When the (010) surface of Cs1 F3 Pb1 [Amm2] is calculated with r2SCAN+rVV10, the E$_{surf}$ is 0.17 J/m².
When the (10$\bar{1}$1) surface of Bi1 Dy6 O12 [R$\bar{3}$] is calculated with r2SCAN (remark: may be polar), the E$_{surf}$ is 1.17 J/m².
We ran LDA on the (11$\bar{2}$1) surface of Bi1 Hg1 In1 Pb3 [P$\bar{6}$] and found that its E$_{surf}$ is 0.42 J/m².
We ran r2SCAN on the (102) surface of Pd1 S1 [P4$_2$/mmc] and found that its E$_{surf}$ is 0.87 J/m².
We ran r2SCAN on the (100) surface of Cs1 Ga1 Lu1 O4 Rb1 [I$\bar{4}$] and found that its E$_{surf}$ is 0.77 J/m².
When the (211) surface of Au7 Li1 [Fm$\bar{3}$m] is calculated with r2SCAN, the E$_{surf}$ is 0.97 J/m².
We ran r2SCAN on the (211) surface of F1 O1 Y1 [P$\bar{4}$] (remark: perhaps lowered by a distortion) and found that its E$_{surf}$ is 1.01 J/m².
We ran r2SCAN+rVV10 on the (1$\bar{2}$0) surface of Cs2 Sb7 Tl1 [P$\bar{1}$] and found that its E$_{surf}$ is 0.20 J/m².
We ran r2SCAN on the (110) surface of gamma-TeO$_2$ and found that its E$_{surf}$ is 0.41 J/m².
When the (001) surface of As1 Cs3 Te3 [C2/c] is calculated with r2SCAN+rVV10 (remark: perhaps lowered by a distortion), the E$_{surf}$ is 0.30 J/m².
When the (121) surface of Co4Pt [I4/m] is calculated with r2SCAN, the E$_{surf}$ is 2.00 J/m².
We ran r2SCAN on the (001) surface of Ag1 Ba2 O4 [I4/mmm] and found that its E$_{surf}$ is 0.48 J/m².
We ran r2SCAN on the (110) surface of Be1 Mg1 Te2 [Pna2$_1$] and found that its E$_{surf}$ is 0.32 J/m².
When the (021) surface of Cd1 O1 Zr3 [Cmcm] is calculated with r2SCAN, the E$_{surf}$ is 1.58 J/m².
We ran r2SCAN+rVV10 on the (111) surface of Li1 Sb2 [Fm$\bar{3}$m] (remark: perhaps lowered by a distortion) and found that its E$_{surf}$ is 0.44 J/m².
When the (11$\bar{1}$) surface of Ca1 Ge1 N3 Na1 Sr1 [C2/c] is calculated with r2SCAN, the E$_{surf}$ is 0.86 J/m².
When the (0001) surface of InSnBi [P63/mmc] is calculated with r2SCAN+rVV10, the E$_{surf}$ is 0.49 J/m².
We ran r2SCAN+rVV10 on the (103) surface of Al1 As1 Be1 K1 P1 [Imm2] (remark: may be polar) and found that its E$_{surf}$ is 0.61 J/m².
When the (221) surface of Cu2 S1 [Pn$\bar{3}$m] is calculated with r2SCAN+rVV10, the E$_{surf}$ is 0.27 J/m².
When the (104) surface of Al1 Ru4 Si3 [P4/mmm] is calculated with r2SCAN, the E$_{surf}$ is 2.09 J/m².
We ran r2SCAN on the (0001) surface of K2 O6 Sn1 Te1 [R3] and found that its E$_{surf}$ is 0.27 J/m².
We ran r2SCAN on the (102) surface of BaSrF [P4/nmm] and found that its E$_{surf}$ is 0.35 J/m².
We ran PBEsol on the (110) surface of Au1 Ga1 [Pnma] and found that its E$_{surf}$ is 0.94 J/m².
When the (100) surface of La1 S3 Tl3 [P2$_1$/m] is calculated with r2SCAN+rVV10, the E$_{surf}$ is 0.21 J/m².